At the HSE06 on r²SCAN geometries level, a Zn atom (bonded to 4 O; 3.94 Å from the defect) at an O vacancy holding two H (charge 0; as two H on metals; the missing O was bonded to 1 In, 1 Ga and 1 Zn; nearest metals Ga at 1.9 Å, Zn at 2.3 Å, In at 2.5 Å, Ga at 2.8 Å and Ga at 3.1 Å) in amorphous InGaZnO4 (remark: such values missed their lab check; a learned potential made the glass; includes a lasting rearrangement of the glass; the sign means little, as η is near 1) shows a ⁶⁷Zn quadrupole coupling C_Q (eQV_zz/h) of -16.6 MHz.